amorphous In-Ga-Zn oxide (In:Ga:Zn = 2:2:1), Zn atom (bonded to 4 O; 3.29 Å from the defect) at interstitial H (charge -1; as H on metal; nearest metals Ga at 1.6 Å, In at 2.5 Å, Zn at 3.3 Å, Zn at 3.3 Å and In at 3.3 Å) / r²SCAN (remark: such values missed their lab check; a learned potential made the glass; usually not the lowest form at this charge) / ⁶⁷Zn NQCC (C_Q) 28.3 MHz / η (EFG) 0.35
atomic H adsorbed on Ru(0001) precovered with 6.9 Cl per nm², 1.02 nm² cell / rev-vdW-DF2 / shortest H–Ru bond length between adsorbate and surface 1.84 Å
gaseous Y(SH)⁺, doublet, cation of: (sulfanyl)yttrium / ωB97X-D3(BJ) / harmonic frequency ω_1 (of 3 modes, lowest first) 365 cm-1 / harmonic frequency ω_2 (of 3 modes, lowest first) 445 cm-1 / harmonic frequency ω_3 (of 3 modes, lowest first) 2669 cm-1
ε-TaN(10$\bar{1}$1) surface reaction Ta(CH$_{3}$)$_{2}$(NH$_{2}$)Cl$_{2}$(ad) + H(ad) → Ta(CH$_{3}$)(NH$_{2}$)Cl$_{2}$(ad) + CH$_{4}$(ad) (N termination) / rev-vdW-DF2 / Ta-C separation at the saddle point for the dissociating bond 2.35 Å / d$_{TS}$(C-H), forming bond 1.54 Å / absolute value of the transition-state imaginary frequency, frozen slab 1044 cm-1 / net atomic Bader charges summed over the adsorbate in the transition state -0.78 e / ZPVE correction to the forward barrier height -0.02 eV